DFT results

Task: estimate the PBEsol result for TiMoIr2Co4 (space group Amm2).
Answer: lowest optical phonon frequency at Γ (imaginary shown as negative) 114.4 cm^-1

Task: estimate the PET-OMat-S (machine-learned potential) result for MnCr₄Al (space group F-43m) (remark: without LO-TO splitting).
Answer: maximum zone-center phonon frequency (no LO-TO splitting) 392 cm^-1

Q: What does N12 give for KInCl₃ (space group R-3)?
A: The Debye temperature ΘD from the average sound velocity is 138.6 K.

Task: estimate the optB86b-vdW+U result for InCuSe (space group R-3m) (remark: doubtful: the k-mesh, or the interpolation on it, may be too coarse).
Answer: DOS within ~0.4 eV of EF 0.295 states/eV per atom

Task: estimate the PBEsol result for KCdCO3F (space group P-6m2) (at 6 GPa) (remark: doubtful).
Answer: hole effective mass mh* harmonically averaged over directions 6.430 m0

Q: What does LDA (VWN) give for WSSe (space group P-6m2) (P-6m2 ordering, 7% unlike pairs) (remark: doubtful: it includes the strain energy of another functional's geometry)?
A: The energy relative to the P3m1 ordering is 0.889 meV per atom.

Q: What does PBEsol give for SbNiF₆ (space group R-3) (at p = 4.5 GPa)?
A: The DOS within ~0.2 eV of EF is 0.317 states/eV per atom, the spin polarization near the Fermi level is -69.57 % and the highest spin moment of any atom is 1.496 μB.

Q: What does BEEF-vdW give for HfMnCoSn (space group F-43m)?
A: The bulk modulus B0 is 168 GPa.

Q: What does PBEsol give for pyrochlore Y₂V₂O₇ (at p = 3 GPa)?
A: The spin polarization near the Fermi level is 97.60 % and the highest spin moment of any atom is 1.001 μB.

Q: What does PBEsol give for ZrZnPbAl (space group Pmmm)?
A: The average volume per atom is 19.2 Å³/atom.

Q: What does HSE06+BSE give for palmierite-type Ba₃Nb₂O₈ (space group R-3m) (+1% biaxial (0001) strain at constant perpendicular cell length)?
A: The Eb^exc of the direct-exciton ground state is 1.212 eV, the lowest bright exciton energy is 5.032 eV and the refractive index n at 589 nm with electron-hole interaction is 1.985.

Q: What does PET-MAD-S 1.6 (machine-learned potential) give for LaYSbBi (space group R3m) (uniaxially strained by -1% along [11-20])?
A: The average volume per atom is 33.2 Å³/atom.

Q: What does r2SCAN+SOC give for W₃Si₂ (space group P4/mbm) (-2% biaxial strain parallel to (001))?
A: The DOS within ~0.2 eV of EF is 0.469 states/eV per atom and the average in-plane stress (tensile positive) is -6.827 GPa.

Q: What does LDA give for Ti2TaMo5 (space group I4/mmm)?
A: The DOS within ~0.4 eV of EF is 1.052 states/eV per atom.

Task: estimate the PBEsol result for PtPdSi₂ (space group P2₁/m) (-2% biaxial strain parallel to (100)).
Answer: DOS within ~0.2 eV of EF 0.245 states/eV per atom, energy difference ΔE with respect to the unstrained lattice 11.01 meV per atom and average in-plane stress (tensile positive) -5.893 GPa

Q: What does PBEsol give for Fe₈Co₃Pt₂Ni₃ (space group Amm2) (+0.8% biaxial strain parallel to (100))?
A: The DOS within ~0.4 eV of EF is 1.033 states/eV per atom, the spin polarization near the Fermi level is -37.52 %, the highest spin moment of any atom is 2.686 μB, the energy difference ΔE with respect to the unstrained lattice is 1.684 meV per atom and the average in-plane stress (tensile positive) is 2.794 GPa.